With SevenNet-l3i5 (machine-learned potential), we obtain for BeAg2SiTe2Se2 (space group C2) an average volume per atom of 26.0 Å³/atom.